Formula	Symmetry	Functional	Volume-normalized absorption cross section of a small nanosphere in water (400–700 nm) [μm²/μm³]	Volume-normalized absorption cross section of a small nanosphere in water (700–1350 nm) [μm²/μm³]
Ti$_2$Mn$_2$Sn	Cmmm, #65	r2SCAN	14	5.4
ScPdCuIn	F$\bar{4}$3m, #216	r2SCAN	23	5.4
La$_3$Ru$_2$Sn$_3$	C2/m, #12	r2SCAN	15	5.0
Sc6Si2AsSe3	C2/m	r2SCAN	16	5.6
SrIr$_2$Al$_2$	P4/nmm, #129	r2SCAN	15	5.8
NiPd$_3$Ga$_4$	R3, #146	r2SCAN	14	5.0
CaYMgZn	P4mm, #99	r2SCAN	24	7.3
Ti$_2$VRh$_5$	Pbam, #55	r2SCAN	7.2	3.4
La$_3$CuAl$_4$	Pmmn, #59	r2SCAN	17	4.4
Mg$_8$Al	I4/mmm, #139	r2SCAN	4.3	1.3
TbCo3B2	P6/mmm, No. 191	r2SCAN	16	4.7
BaAu$_6$Ga$_2$Ge$_2$	P$\bar{1}$, #2	r2SCAN	17	4.9
Pd$_5$SnAs	P4/mmm, #123	r2SCAN	18	4.8
Hf2NiPd3	P4mm	r2SCAN	12	8.1
ScNi$_2$IrB	P4/mmm, #123	r2SCAN	14	5.5
La$_2$Pd$_2$Se	R$\bar{3}$m, #166	r2SCAN+rVV10	13	5.2